| Crystal | Symmetry | Case | experiment | Theory | Remark | Result |
|---|---|---|---|---|---|---|
| NaScAg2As2 | P-62m, No. 189 | - | - | PBE | - | atomic volume 20.1 Å³/atom |
| HfTiV2O8 | P1, No. 1 | - | - | HSEsol | - | theoretical bandgap 1.93 eV |
| KTlCl2 | P-3m1 | (10-10) surface, 3.7 Å film | - | LDA | doubtful: it includes the strain energy of another functional's geometry | surface energy per unit area 0.23 J/m² |
| molybdenum (Mo) | - | (001) facet, 9.5 Å film | work function = 4.53 eV (bcc, single crystal, (001) face) | PBE | - | E_vac − EF 3.83 eV |
| RuCo2PtAl4 | Cmmm, No. 65 | neutral Al antisite on the Pt site (AlPt), under -1.5% of biaxial strain in the (001) plane ({100} on the underlying tetragonal axes), 32-atom cell, from the pure elements | - | PBEsol | - | defect formation energy 2.03 eV |
| CsCl-type IrAl | - | neutral Al monovacancy (VAl), 32-atom cell, Al-rich | - | PBEsol | - | defect formation energy 2.06 eV |
| Al2SeS | P-3m1, No. 164 | sheet, 2 layers | - | r2SCAN | - | ionization potential 6.04 eV |
| Al4Se3S | P3m1 | Cd substituting for Al (site 3 of 4), 1 in 16 | - | optB88-vdW | doubtful: the moment doesn't fit the electron count, so bands are partly filled on this k-mesh | theoretical maximum bandgap in the neighbourhood of the Fermi energy 0.923 eV; theoretical HOMO-LUMO gap 0.000 eV |
| W5Ge2Si8 | I4mm, No. 107 | Nb-on-W substitution (NbW) (site 5 of 5), 20% Nb | - | PBEsol | - | density of states within about 0.4 eV of the Fermi energy 0.202 states/eV per atom |
| half-Heusler TiNiSi | - | - | - | PBE | - | lowest ω_opt(Γ) (< 0 if imaginary) 293.5 cm^-1; optical birefringence (extraordinary minus ordinary) 0.000 |
| Cu3Au-type PdCu3(111) slab | - | 8.6 Å film | - | WC | - | density of states within about 0.2 eV of the Fermi energy 0.324 states/eV per atom |
| Pt2Al3 | P-3m1 | - | - | PBEsol | - | atomic volume 15.8 Å³/atom |
| Mo6PtAl | Pm-3 | neutral Al-on-Pt antisite, 32-atom cell, from the pure elements | - | AM05 | doubtful: it includes the strain energy of another functional's geometry | defect formation energy 0.06 eV |
| VW2N3(010) slab | Amm2, No. 38 | 4.3 Å film | - | PBE | - | mean nearest-neighbor separation 2.057 Å; distance between the top and bottom atomic planes of the slab 2.731 Å; minimum distance between any two atoms 1.985 Å |
| TiO2(B) | C2/m | (100) surface, 11.6 Å film | TiO2 (phase not stated): electron affinity = 4.1 eV | r2SCAN | doubtful: the cell's symmetry or starting geometry may have kept it from a lower structure | conduction band minimum below the vacuum level 4.23 eV |
| anatase hafnium oxide(001) slab | I4_1/amd, No. 141 | 7.9 Å film | bulk HfO2 (monoclinic, P21/c): band gap = 5.8 eV | PBE | - | theoretical bandgap 3.66 eV |
| CoNi | R-3m | (10-10) surface, 3.5 Å film | - | AM05 | - | E_vac − EF 4.30 eV |
| Al4As3Sb | Cm | - | - | PBEsol | - | atomic volume 24.4 Å³/atom |
| MgCdZn2Se4 | Pm, No. 6 | - | - | PBEsol | - | theoretical bandgap 0.99 eV |
| SnSb2S2Te2 | R3m | Se substituting for Te (3-fold site), 1 in 8 | - | PET-MAD-S 1.6 (machine-learned potential) | doubtful: it includes the strain energy of another functional's geometry | substitutional energy -0.09 eV |
| V3Ga | Cmmm | - | - | PW91 | - | density of states within about 0.2 eV of the Fermi energy 1.137 states/eV per atom; Fermi velocity averaged over the Fermi surface 2.823 10⁵ m/s |
| TaW3Si8 | Pmmm, No. 47 | neutral W monovacancy (VW) (site 1 of 2), 24-atom cell | - | PBE | - | density of states within about 0.4 eV of the Fermi energy 0.286 states/eV per atom |
| AgCu | P3m1 | (11-20) surface, 4.1 Å film | - | LDA | doubtful | E_vac − EF 4.76 eV |
| TaWSi4 | Cmmm, No. 65 | neutral Si monovacancy (VSi) (next to 5 Si, 3 Ta and 2 W), 36-atom cell | - | PBEsol | - | density of states within about 0.4 eV of the Fermi energy 0.337 states/eV per atom |
| ScCu2InO4 | P-3m1, No. 164 | neutral Cu antisite on the In site (CuIn), under -1% of biaxial strain in the (0001) plane, 32-atom cell | - | LDA | - | cell spin magnetic moment 0.000 μ_B; largest atomic spin magnetic moment 0.000 μ_B |
| YScAl4N6 | Pm | - | - | PBE | - | hole effective mass mh* harmonically averaged over directions 0.626 mₑ; alloy formation enthalpy from the P2/m parent compounds YSc5N6 and YAl5N6 70.17 meV per atom |
| B3SbAs2(010) slab | Imm2, No. 44 | 15.7 Å film | - | SCAN | - | conduction band minimum below the vacuum level 4.71 eV |
| Li3GaAlInO6 | Cm, No. 8 | - | - | HSE06@PBE | - | theoretical bandgap 4.99 eV |
| 4H-zinc sulfide(11-20) slab | - | 3.8 Å film | - | LDA | doubtful: it includes the strain energy of another functional's geometry | surface energy per unit area 0.53 J/m² |
| HfZr2N3(100) slab | P2_1/m, No. 11 | 5.6 Å film | - | PBE | - | density of states within about 0.2 eV of the Fermi energy 0.458 states/eV per atom |
| TiGeSi | Fdd2 | - | - | PBEsol | - | lattice parameter a 4.875 Å; b-axis length 8.618 Å; length of lattice vector c 8.354 Å |
| silver copper sulfide (AgCuS) | Cmcm, No. 63 | (100) facet, 5.8 Å film | - | PBEsol | - | surface energy per unit area 0.39 J/m² |